When the initial uptake of MoF6 after the inhibitor acetic acid (100 Pa; a full layer wherever it stays) on uncovered W(110) vs. NH2/NH-terminated amorphous Si3N4 (4.3 and 4.3 per nm² respectively) (precursor partial pressure 10 Pa) is calculated with transition-state theory on r2SCAN+rVV10 (no better than guessing on published processes) (remark: this method missed its lab check on sticking probabilities; first steps on ideal surfaces, not a film's selectivity; one patch of a glass that a learned potential made; the limits are for a further step that takes 1 s or no time; the slab has a lower form; this approach missed its lab check on selectivity; uptake on W(110) may be too low), the lower limit of log10 of the uptake-rate ratio W(110)/Si3N4 at 250 °C is -16.0, the lower limit of log10 of the uptake-rate ratio W(110)/Si3N4 at 400 °C is -12.2, the orders of magnitude by which uptake on W(110) is faster than on Si3N4 at 250 °C, upper limit is 7.4 and the orders of magnitude by which uptake on W(110) is faster than on Si3N4 at 400 °C, upper limit is 7.6.